Computed values

Crystal	Case	Theory	Remark	Thermochemical threshold at 0 K [eV]
the gas-phase ion-pair formation e⁻ + Si(OMe)3(dmp) → Si(OMe)2(dmp)⁺ + OCH3⁻ + e⁻	dmp: 3-dimethylaminopropyl	PBE0-D3(BJ)//ωB97X-D3(BJ)	not checked against measurements	7.11
gas-phase dissociative electron attachment e⁻ + W(CO)4(py) → W(CO)3(py)⁻ + CO	py: pyridine	r2SCAN-D4//ωB97X-D3(BJ)	not checked against measurements	0.11